Ga2PSb (R-3m), (11-20) surface, 3.7 Å film
functional: PBE
calculated band gap: 0.00 eV

Si3Ge2Sn (P3m1)
functional: PBE
lattice constant a: 4.065 Å
lattice constant c: 10.02 Å